{"compound": "orthorhombic TiLa2N3", "space_group": "Immm", "method": "r2SCAN", "incompressibility [GPa]": 148}
{"compound": "hexagonal Nb4N5", "space_group": "P-6m2", "method": "r2SCAN", "shear modulus μ [GPa]": 180, "E-modulus [GPa]": 453}
{"compound": "NaNb3N4", "space_group": "P-3m1", "method": "r2SCAN", "computed band gap [eV]": 0.0}
{"compound": "orthorhombic SbSF", "space_group": "Pna21", "system": "neutral vacancy on the antimony sublattice, Sb-rich regime", "method": "r²SCAN+rVV10", "ΔEf [eV]": 2.8}
{"compound": "monoclinic Sn3TiO8", "space_group": "P2", "method": "r²SCAN+rVV10", "volume per atom [Å^3/atom]": 11}
{"compound": "monoclinic AlIr2La2(11-1) surface", "space_group": "C2/c", "method": "RPBE", "RPBE molecular adsorption energy of N2 [eV]": -0.70}
{"compound": "trigonal In2Mn6O9", "space_group": "P-31m", "method": "r²SCAN+U", "ΔHf [eV/atom]": -1.9}
{"compound": "monoclinic AlNd2N3", "space_group": "C2/c", "method": "HSE06", "remark": "4f levels left out", "computed minimum direct band gap [eV]": 2.44, "computed Eg^SOC [eV]": 2.25}